Ta₃Na₄B₈ [P-3m1], (0001) surface plane | DFT (r2SCAN) | surface formation energy 0.23 J/m²
ZnLaCsTe₃ [Cmcm], (011) surface plane | r2SCAN+rVV10 | surface formation energy 0.39 J/m²
Mg3NiO4 [Pm-3m], (100) surface, against: Si | HSE06, as a correction to r2SCAN+U+rVV10 (remark: from the mean of two faces 0.4 eV apart) | ionization energy I from DFT-HSE06 5.78 eV | electron affinity χ calculated with HSE06 0.69 eV
Al₂Fe₄TaTi [P4/mmm], (211) surface plane | DFT (r2SCAN) | surface formation energy 2.54 J/m²
AgO [I4₁/a] | DFT (r2SCAN) | density ρ 7.65 g/cm3 | E_compound − E_competing phases -30 meV/atom | atomisation energy per atom 3.01 eV per atom; vs measured: AgO (P21/c): density = 7.5 g/cm³ (298 K)
Zn16PbSn7Si8P32 [P-4] | DFT (r2SCAN) | highest hole effective mass in any crystal direction 0.45 m_0 | vertical energy spacing from the valence band edge to the next band below 0.00 eV | closest approach in energy of the top valence band to the next lower band around the VBM 0.00 eV | magnitude of the exchange splitting of the valence band edge 0.00 eV
Y₇CaSbSi₃O₂₀ [P1] | DFT (r2SCAN) | calculated E_gap 4.01 eV
RaSi₅PN₉ [Cc] | DFT (r2SCAN) | atomic volume 11.9 Å³/atom